| crystal | symmetry | system | method | remark | result |
|---|---|---|---|---|---|
| amorphous In-Ga-Zn-O (In:Ga:Zn = 2:1:1) | - | Zn atom (bonded to 4 O; 2.69 Å from the defect) at an O vacancy holding one H (charge -1; as H on metal; the missing O was bonded to 2 In and 1 Ga; nearest metals In at 2.0 Å, In at 2.1 Å, Ga at 2.1 Å, Zn at 2.7 Å and Zn at 3.2 Å) | DFT-r2SCAN | not checked against measurements; a learned potential made the glass; it may ionize in a larger cell; metals trap two of the electrons, and in HSE06 such forms are almost never as stable as charge +1; without the cell's charged background, about 0.2 eV higher per unit of positive charge; with the core hole its sign may differ | initial-state Zn 1s core-level binding energy shift relative to the Zn average in the defect-free film -0.10 eV; initial-state ΔBE(Zn 1s) vs. the same atom without the defect -0.09 eV |
| the transition state of the gas-phase addition MoOCl4 + HBr → Mo(OH)BrCl4 | - | singlet path | ωB97X-D3(BJ) | - | H···Br separation in the bond undergoing cleavage 1.70 Å; breaking-bond H-Br MBO 0.50; incipient Mo–Br bond distance 2.78 Å; Mayer bond order (MBO) of the Mo–Br bond being formed 0.67; incipient H–O bond distance 1.22 Å; Mayer bond order (MBO) of the H–O bond being formed 0.42 |
| aqueous-phase reaction of OH⁻ with Ge(GeH3)(OH)2-GeH3 (Ge cluster model) that breaks the Ge-Ge bond | - | no further explicit waters, etchant at 1 mol/L, associative path | LC-ωPBE-D3(BJ)/SMD//B3LYP-D4 | this method missed its lab check; with so few waters the separated reactants lie too high, so the etchant seems too reactive | Gibbs free energy of the reactant complex relative to the separated reactants at 25 °C -21.8 kJ mol⁻¹; activation free energy ΔG‡ from the isolated reactants to TS1 at 25 °C (H transfer with formation of the Ge-O bond) 12.5 kJ mol⁻¹; G_rel of the 1st intermediate (adduct, T = 25 °C, referenced to separated reactants) -8.0 kJ mol⁻¹; G(TS2) − G(separated reactants) for the Ge–Ge bond-breaking step at 25 °C 15.6 kJ mol⁻¹; free energy of intermediate 2, with the bond cleaved and a new group on the centre, relative to the isolated reactants at 25 °C 6.6 kJ mol⁻¹; ΔG(TS3, H transfer) vs. separated reactants at 25 °C 33.2 kJ mol⁻¹ |
| intermediate in the insertion channel leading to Rh(SiHCl2)Cl2 in the gas-phase RhCl3 + SiHCl reaction | - | singlet state, after bond formation but before bond cleavage | ωB97M-V//ωB97X-D3(BJ) | not checked against measurements; a ground state's spin is unsure | ΔH(298 K) relative to separated reactants -372.0 kJ mol⁻¹ |
| amorphous In-Ga-Zn-O (In:Ga:Zn = 1:2:1) | - | In atom (with a share of the trapped electrons; neighbours O at 2.19 and 2.26 Å; nearest metal Zn at 2.93 Å; 2.32 Å from the defect) at an O vacancy holding one H (charge -1; as H on metal; the missing O was bonded to 1 In and 2 Zn; nearest metals Zn at 1.7 Å, Zn at 1.9 Å, In at 2.3 Å, Ga at 3.3 Å and Ga at 3.7 Å) | HSE06 ΔSCF on r2SCAN geometries | not checked against measurements; a learned potential made the glass; metals trap two of the electrons, and in HSE06 such forms are almost never as stable as charge +1; without the cell's charged background, about 0.2 eV higher per unit of positive charge | EB(In 3d) − ⟨EB(In 3d, defect-free film)⟩ -0.01 eV |
| a-In-Ga-O (cation ratio In:Ga = 1:2) | - | O atom (bonded to 2 In and 1 Ga; 2.13 Å from the defect) at an O vacancy with one H 4.3 Å away (charge +1; as H on metal; the missing O was bonded to 1 In and 2 Ga; the metals nearest to the vacant site are Ga at 1.9 Å, In at 2.0 Å, Ga at 2.3 Å, In at 2.9 Å and Ga at 3.5 Å) | DFT-r2SCAN | not checked against measurements; a learned potential made the glass; without the cell's charged background, about 0.2 eV higher per unit of positive charge; with the core hole its sign may differ | initial-state O 1s core-level binding energy shift relative to the O average in the defect-free film 0.42 eV; initial-state ΔBE(O 1s) vs. the same atom without the defect 0.19 eV |
| am-Ga2O3 | - | mean spectrum of 8 random O atoms, non-defective cell, melt-quench realization 7, spectrum broadened by 1 eV, photon energies calibrated using the experimental ZnO peak | r2SCAN with half a core hole | not checked against measurements; a learned potential made the glass | oxygen K-edge photoabsorption cross section at peak 1 of 2 0.96 Mb; absolute height of the 2nd of 2 peaks in the oxygen K-edge absorption spectrum 0.98 Mb |
| β-Si3N4 | P63/m | C on Si's site next to Hf on Si's site, charge +1, spin 1/2, about C1 symmetry, nucleus: Si with 4 N at 1.73 to 1.74 Å, 1.73 Å from the atom with the most spin | DFT-HSE06 | - | net spin within the atom's Voronoi cell 0.009 electrons; local s-channel spin population (PAW-sphere projection) -0.003 electrons; p-orbital spin population in the atom's PAW sphere -0.005 electrons; atomic d spin population ρd (PAW sphere) 0.009 electrons |
| Fe/Ag(111) (single adatom, B step, triangular microfacet) | - | - | transition-state theory on PBEsol with r2SCAN+rVV10's prefactor | the same calculation in r2SCAN+rVV10 missed its lab check on barriers; the prefactor is assumed, and may be tenfold off; only a scale, as the barrier is under 3 kT | per-path rate constant for interlayer exchange down the step at 100 °C 1.6e+11 s⁻¹; per-path rate constant for interlayer exchange down the step at 250 °C 3.4e+11 s⁻¹; per-path rate constant for interlayer exchange down the step at 400 °C 5.1e+11 s⁻¹ |
| C on O's site with added H near the interface of amorphous Al2O3 on amorphous InGaZnO4 | - | 1.2 Å into the amorphous InGaZnO4 from interface 1 | DFT-HSE06 | one site in one model; the passivant doesn't stay bonded at the defect | net spin magnetic moment in charge state +2 1 μ_B; highest Hirshfeld atomic spin density, on C, q = +2 0.46 μ_B |
| ZnF2(110) with one added ZnF2 unit | - | ligand transfer F* + Hhfac → hfac* + HF, which hands hfac to the added Zn atom (originally bonded to 5 F), 1.65 nm² cell | r2SCAN+rVV10 | - | zero-point vibrational energy correction to the barrier from the adsorbed state -0.06 eV; zero-point correction to the apparent activation barrier, measured from the separated reactants -0.07 eV; ΔZPE of adsorption before reaction 0 eV; zero-point energy correction to the reaction energy, from separated reactants to separated products -0.11 eV |
| bare Ru(0001) surface | - | band of the twist of CH2 bonded to C and three Ru (mixed with the rock of CH3 bonded to C; 2 modes per cell) at the reacting site after the step ZnEt* → Zn* + Et* (earlier: ZnEt2 dissociates at its bond to Et), lateral cell size 1.0 nm² | rev-vdW-DF2 | not checked against measurements; the product may have lower forms | IR band intensity per simulation cell (electric field along the surface normal) 0.0 km/mol |
| anatase (TiO2) | - | complex formed by oxygen-site nitrogen and titanium-site magnesium (N_{O}–Mg_{Ti}), charge 0, spin 1/2, about Cs symmetry, nucleus: N with 1 O at 1.36 Å and 2 Ti at 1.95 to 2.02 Å, part of the defect and with the most spin | PBEsol on HSE06 geometries | - | a_iso(¹⁴N) 13.7 MHz; axial part b of the ¹⁴N hyperfine interaction (A∥ = a_iso + 2b) 30.9 MHz; net spin within the atom's Voronoi cell 0.598 electrons |
| the aqueous cleavage of the W-O bond of WO2(OH)-OWO2OH (a cluster model of WO3) by acid hydrolysis with H3O⁺ | - | 6 further explicit waters, etchant at 1 mol/L, hydrolysis | r2SCAN-D4/SMD//B3LYP-D4 | this method missed its lab check; the metal has fewer neighbors than in many solids, so may react far more easily than its film; the metal may hold too few waters; ωB97M-V's barriers on metals are below measured ones; forms with a further bridge, which can be much lower, were left out | Gibbs energy of activation at 25 °C taken as the largest increase from the reactants or any preceding minimum 54.4 kJ mol⁻¹; log10 of the Eyring rate constant per bond (s⁻¹) at 25 °C and 1 M etchant 3.3 |
| gas-phase dissociative electron attachment e⁻ + NbCl4(OtBu) → NbCl4 + OtBu⁻ | - | - | r2SCAN-D4//ωB97X-D3(BJ) | not checked against measurements | thermochemical onset at 0 K 1.76 eV |
| Re | P6_3/mmc | manganese substitutional (Mn_{Re}) | optB86b-vdW on r2SCAN geometries | not checked against measurements | E_sol(Mn) vs. bulk Mn 0.31 eV |
| CH2NCHCH surface species on a Ni2Al3(10-11) slab with aluminum termination | - | - | RPBE//rev-vdW-DF2 | the same calculation in rev-vdW-DF2 missed its lab check | E_f [CH4(g)/NH3(g)/H2(g) reference] 3.64 eV |
| antiferrodistortive SrTiO3 | - | titanium-site silver (Ag_{Ti}), net magnetization 2 μB (q = -1), 1 μB (q = -2) | DD-r2SCAN + one-dimensional multiphonon theory with HSE06 coupling | depends on the cell's size; may include a distortion of the host itself; other routes probably dominate; depends on where the coupling is taken; such values missed their lab check badly, and real capture can be far faster | direct multiphonon hole capture cross-section at 300 K, charge state -2 8e-18 cm² |
| gaseous MoH5 | - | name: molybdenum pentahydride | binary-encounter-Bethe (BEB) theory on G0W0 levels//ωB97X-D3(BJ) | not checked against measurements | electron collisional ionisation rate coefficient in a Maxwellian plasma with kT_e = 2 eV 2.9e-16 m³/s; electron collisional ionisation rate coefficient in a Maxwellian plasma with kT_e = 3 eV 2.4e-15 m³/s; electron collisional ionisation rate coefficient in a Maxwellian plasma with kT_e = 5 eV 1.5e-14 m³/s; electron collisional ionisation rate coefficient in a Maxwellian plasma with kT_e = 10 eV 6.9e-14 m³/s |
| the reaction Ti(CH3)2(Cp)* → Ti(CH3)(Cp)* + CH3* on Si/Ti-terminated C54-TiSi2(131) (axes a < b < c) | - | - | harmonic transition-state theory on rev-vdW-DF2 | this method missed its lab check on barriers | log10(k1/s⁻¹), forward step, T = 200 °C 12.5; log10(k1/s⁻¹), forward step, T = 300 °C 12.6; log10(k1/s⁻¹), forward step, T = 400 °C 12.6; log10 of the site-normalized backward rate constant in s⁻¹ at unit coverages, 300 °C 8.2 |
| fluorinated monoclinic HfO2(-111) with 18.3 × 10¹⁴ F atoms/cm² | - | one impact of a neutral 25 eV He atom, incidence along the surface normal, impact parameter 1.14 Å with respect to F at height 1.0 Å and 1.30 Å with respect to Hf at depth 0.5 Å, surface temperature 0 K, depth counted downward from the top host atom | r2SCAN molecular dynamics | the total energy wasn't well conserved; one trajectory, not a mean | kinetic energy (KE) of the substrate atoms at a simulation time of 12.3 fs 0.97 eV; kinetic energy (KE) of the substrate atoms at a simulation time of 14.4 fs 1.12 eV; kinetic energy (KE) of the substrate atoms at a simulation time of 34.6 fs 3.74 eV; kinetic energy (KE) of the substrate atoms at a simulation time of 43.3 fs 6.25 eV; kinetic energy (KE) of the substrate atoms at a simulation time of 107.4 fs 6.15 eV; kinetic energy (KE) of the substrate atoms at a simulation time of 182.8 fs 5.63 eV |
| rupture of the Si–N linkage of Si(OH)3–NHSi(OH)3 (a molecular model of silicon nitride) by H3PO4 and H3O⁺ acting together in water | - | 3 extra explicit H2O, [preassociated etchant] = 1 M, associative mechanism | ωB97M-V/C-PCM//B3LYP-D4 | this method missed its lab check | Gibbs free energy of the reactant complex relative to the separated reactants at 25 °C 17.0 kJ mol⁻¹; first transition-state free energy referenced to the reactants at infinite separation (silicon–oxygen bond formation, 25 °C) 54.3 kJ mol⁻¹; ΔG of the adduct intermediate with respect to the separate reactants at 25 °C -0.6 kJ mol⁻¹; Gibbs free energy change ΔG on going from the separated reactants to the second TS (Si–N scission) at 25 °C 15.6 kJ mol⁻¹; ΔGPC relative to isolated reactants (T = 25 °C) -56.5 kJ mol⁻¹ |
| amorphous In2O3 | - | In atom (bonded to 6 O; 3.56 Å from the defect) at an O vacancy with one H 2.8 Å away (charge -1; as H on metal; the missing O was bonded to 4 In; the metals nearest to the vacant site are In at 1.8 Å, In at 2.1 Å, In at 2.1 Å, In at 2.6 Å and In at 3.7 Å) | LAK on r2SCAN geometries | such values missed their lab check, which had only other elements; a learned potential made the glass; it may ionize in a larger cell; metals trap two of the electrons, and in HSE06 such forms are almost never as stable as charge +1; the sign means little, as η is near 1 | ¹¹⁵In NQCC (C_Q) 129 MHz |
| the reaction SiBrI3* → SiBrI2* + I* on Si-terminated ZrSi2(021) (axes c < a < b) | - | - | harmonic transition-state theory on rev-vdW-DF2 | this method missed its lab check on barriers; an adsorbed state has a lower form, perhaps behind a barrier; no saddle, as the path falls straight to the products | log10(k1/s⁻¹), forward step, T = 200 °C 11.9; log10(k1/s⁻¹), forward step, T = 300 °C 11.9; log10(k1/s⁻¹), forward step, T = 400 °C 11.9 |